First-principles data

WTi4C5 [P-6m2] was studied in HISS, where its DOS within ~0.2 eV of E_F equals 0.245 states/eV per atom.
Within r2SCAN+D3(BJ), L12-ordered Au3Cu (under uniaxial strain of -1.5% in the [111] direction) is found to have a DOS within ~0.2 eV of E_F of 0.302 states/eV per atom, an average v_F of 9.241 10⁵ m/s, a strain-induced change in total energy of 1.248 meV per atom and a uniaxial stress σ (positive in tension) of -1.806 GPa.
AgScZr2 [Pmm2] was studied in OFR2, where its DOS within ~0.2 eV of E_F equals 1.197 states/eV per atom and its average v_F equals 2.240 10⁵ m/s.
MgZrPtAg [F-43m] was studied in DFT (LDA), where its DOS within ~0.2 eV of E_F equals 0.677 states/eV per atom and its average v_F equals 4.249 10⁵ m/s.